DFT results

formula & symmetry & case & theory & min. optical phonon freq. at Γ (imag. as negative) [cm-1] \\
\hline
W$_2$Co & I4/mcm, #140 & - & PBEsol & 48.21 \\
Ni$_2$AuGa & P4/mmm, #123 & under biaxial strain of +1.2% in the (001) plane & r²SCAN & 96.63 \\